Calculations on HfS2 on TiNBr with HSE06 with r2SCAN's spin-orbit shift yield a computed band gap of TiNBr of 1.597 eV and a computed band gap of HfS$_2$ of 2.007 eV. With HSE06 with r2SCAN's spin-orbit shift, we obtain for 1L-PtSeS/1L-MoTeSe a computed band gap of MoTeSe of 1.592 eV and a computed band gap of PtSeS of 2.111 eV. Calculations on 1L-WSTe/1L-PtSSe with HSE06 with r2SCAN's spin-orbit shift yield a computed band gap of PtSSe of 2.111 eV and a computed band gap of WSTe of 1.649 eV. With HSE06 with r2SCAN's spin-orbit shift, we obtain for BiI3 on In2Se3-oct a computed band gap of In$_2$Se$_3$-oct of 1.504 eV and a computed band gap of BiI$_3$ of 2.164 eV. Calculations on SnS on GeS with HSE06 with r2SCAN's spin-orbit shift yield a computed band gap of GeS of 2.380 eV and a computed band gap of SnS of 2.126 eV. Calculations on 1L-WTe$_2$/1L-WTeS with HSE06 with r2SCAN's spin-orbit shift yield a computed band gap of WTeS of 1.649 eV and a computed band gap of WTe$_2$ of 1.139 eV. Calculations on Mo0.25W0.75S2 on WSe2 with HSE06 with r2SCAN's spin-orbit shift yield a computed band gap of WSe$_2$ of 1.720 eV and a computed band gap of Mo$_{0.25}$W$_{0.75}$S$_2$ of 2.048 eV. With HSE06 with r2SCAN's spin-orbit shift, we obtain for 1L-GaS/1L-Sb$_2$Te$_2$Se a computed band gap of Sb$_2$Te$_2$Se of 0.762 eV and a computed band gap of GaS of 3.297 eV. Calculations on 1L-MoSi$_2$N$_4$/1L-BiI$_3$ with HSE06 with r2SCAN's spin-orbit shift yield a computed band gap of BiI$_3$ of 2.164 eV and a computed band gap of MoSi$_2$N$_4$ of 2.396 eV. Calculations on 1L-MoSSe/1L-HfSSe with HSE06 with r2SCAN's spin-orbit shift yield a computed band gap of HfSSe of 1.411 eV and a computed band gap of MoSSe of 1.938 eV. With HSE06 with r2SCAN's spin-orbit shift, we obtain for MoTeS on ZrSSe a computed band gap of ZrSSe of 1.376 eV and a computed band gap of MoTeS of 1.490 eV. Calculations on 1L-HfSe$_3$/1L-HfS$_3$ with HSE06 with r2SCAN's spin-orbit shift yield a computed band gap of HfS$_3$ of 1.937 eV and a computed band gap of HfSe$_3$ of 1.053 eV. With HSE06 with r2SCAN's spin-orbit shift, we obtain for WSeTe on WSSe a computed band gap of WSSe of 1.904 eV and a computed band gap of WSeTe of 1.493 eV. Calculations on 1L-HfSeS/1L-HfS$_2$ with HSE06 with r2SCAN's spin-orbit shift yield a computed band gap of HfS$_2$ of 2.007 eV and a computed band gap of HfSeS of 1.411 eV. With HSE06 with r2SCAN's spin-orbit shift, we obtain for PtSTe on PtTeSe a computed band gap of PtTeSe of 1.131 eV and a computed band gap of PtSTe of 1.230 eV. Calculations on 1L-SiH/1L-SnSe$_2$ with HSE06 with r2SCAN's spin-orbit shift (remark: unreliable, as it has next to no gap) yield a computed band gap of SnSe$_2$ of 1.452 eV and a computed band gap of SiH of 2.907 eV.